First-principles data

Crystal	Space group	System	Theory	Remark	log₁₀(N_vac/N_host) for a trapped B fraction of 0.5 at T = 100 °C	log₁₀(N_vac/N_host) for a trapped B fraction of 0.5 at T = 400 °C	log₁₀(N_vac/N_host) for a trapped B fraction of 0.5 at T = 800 °C
Pd2Si	P-62m, No. 189	bound B–vacancy pair, with the vacancy on the Si site,, lowest in energy of the symmetry-distinct Si sites	PBEsol on rescaled r2SCAN geometries	not checked against measurements; includes the vacancy's move to another kind of site	-30.0	-16.7	-10.6
Mo3Al	Pm-3n	B trapped at a vacancy of Al	PBEsol on rescaled r2SCAN geometries	not checked against measurements	-62.4	-34.8	-22.1
ZrN	Fm-3m, No. 225	bound B–vacancy pair, with the vacancy on the Zr site,	PBEsol on rescaled r2SCAN geometries	not checked against measurements	-31.0	-17.3	-10.9
Nb4N3	I4/mmm, No. 139	bound B–vacancy pair, with the vacancy on the Nb site,, lowest in energy of the symmetry-distinct Nb sites	DFT (r2SCAN)	not checked against measurements; a site further from the vacancy may bind it more	-2.3	-1.7	-1.4
Mo2C	Pbcn, No. 60	bound B–vacancy pair, with the vacancy on the Mo site,	RPBE on rescaled r2SCAN geometries	not checked against measurements	-11.4	-6.7	-4.5